Crystal & Space group & Functional & Highest spin moment in any atom-centred sphere [μ_B] \\
\hline
CaFeZr$_{2}$N$_{4}$ & Cmcm, #63 & r2SCAN & 2.77 \\
Na$_{2}$CeSbS$_{4}$ & P2/m, #10 & r2SCAN & 0.99 \\
CaCrCoP2 & I-4m2 & r2SCAN & 2.24 \\
La$_{3}$Co$_{3}$Sn & P6$_{3}$/m, #176 & r2SCAN & 1.61 \\